DFT results

GFN1-xTB (tight binding) gives GaBAl<sub>6</sub>P<sub>8</sub> (#1) a bulk modulus of 74 GPa.